DFT results

1. Ca3Cu2Zn2P4 (#164): DFT-r2SCAN formation enthalpy -0.93 eV per atom
2. NaB13C2 (#74): DFT-r2SCAN formation enthalpy -0.19 eV per atom
3. Ho5Si3B (#193): DFT-r2SCAN formation enthalpy -0.63 eV per atom
4. CoIr6Zn (#12): DFT-r2SCAN formation enthalpy -0.04 eV per atom
5. TlIrBr6 (#12): r2SCAN+rVV10 formation enthalpy -0.43 eV per atom
6. LaIrPtAl5 (#44): DFT-r2SCAN formation enthalpy -0.92 eV per atom
7. Mg4RhPtGe2 (#187): DFT-r2SCAN formation enthalpy -0.58 eV per atom
8. Ca2Pt3CuGa4 (#115): DFT-r2SCAN formation enthalpy -0.81 eV per atom
9. LiGaH3 (#14): DFT-r2SCAN formation enthalpy -0.17 eV per atom
10. FeSi-type manganese monosilicide: DFT-r2SCAN formation enthalpy -0.33 eV per atom; vs measured: formation enthalpy -0.314 eV/atom (298 K)
11. La8RuIr5 (#82): DFT-r2SCAN formation enthalpy -0.66 eV per atom
12. Fr2KTmCl6 (#225): r2SCAN+rVV10 formation enthalpy -2.54 eV per atom
13. KPb2IO6 (P21/c): DFT-r2SCAN formation enthalpy -1.06 eV per atom
14. Rb4Fe2O5 (#15): r2SCAN+U formation enthalpy -1.66 eV per atom
15. Sr2Pb (#62): DFT-r2SCAN formation enthalpy -0.72 eV per atom
16. Sr6Rh2Pt (#162): DFT-r2SCAN formation enthalpy -0.32 eV per atom
17. Ag2CuCdBr6 (#1): r2SCAN+rVV10 formation enthalpy -0.56 eV per atom
18. V3FeRh4 (#26): DFT-r2SCAN formation enthalpy -0.39 eV per atom
19. Y4PdAu3 (#25): DFT-r2SCAN formation enthalpy -0.95 eV per atom
20. RbCuMnCl5 (#15): r2SCAN+U+rVV10 formation enthalpy -1.42 eV per atom
21. Ca2VF8 (#12): r2SCAN+U formation enthalpy -3.71 eV per atom
22. Hf2ZrTaN4 (#10): DFT-r2SCAN formation enthalpy -1.68 eV per atom
23. AgPt2O6 (#162): DFT-r2SCAN formation enthalpy -0.36 eV per atom
24. Y2Ni3PtGe4 (#115): DFT-r2SCAN formation enthalpy -0.78 eV per atom